First-principles data

| crystal | symmetry | system | functional | result |
|---|---|---|---|---|
| tetragonal Y₂PtAg | P4/mmm, tetragonal | Ag_Y (q = 0), 32-atom cell, μi = μi(pure element) | PBEsol | formation energy E_f 0.81 eV |
| tetragonal Sr₈Sb₅Te | I-4, tetragonal | Bi_Sb (site 1 of 2), 1 in every 10 substituted | HSE06 | mean density of states in a window of roughly ±0.4 eV centred on EF 0.470 states/eV per atom |
| tetragonal MoFePtNi (100) surface | I-4m2, tetragonal | slab thickness = 3.6 Å | PBEsol | net spin moment 0.60 Bohr magnetons per atom |
| tetragonal Nb₅Se₄ | I4/m, tetragonal | Lu_Nb (12-fold site), 1 in every 15 substituted | PBEsol | ΔE_sub 0.32 eV |
| tetragonal PdAu₄ | I4/m, tetragonal | - | LDA | computed VBM–CBM gap 0.00 eV |
| triclinic Y₃CuAl₃ | P-1, triclinic | - | LDA | mean density of states in a window of roughly ±0.4 eV centred on EF 0.915 states/eV per atom |
| tetragonal La₂Ni₄AlP₃ | P-4m2, tetragonal | Zn_Al, 1 in every 4 substituted | r²SCAN | mean density of states in a window of roughly ±0.4 eV centred on EF 0.549 states/eV per atom |
| monoclinic Ta₅Fe | C2/m, monoclinic | - | PBEsol+DMFT | largest persistent d-electron local moment in the paramagnet 0.324 μ_B; max. d-shell μ_inst 1.790 μ_B; effective mass enhancement 1.130 |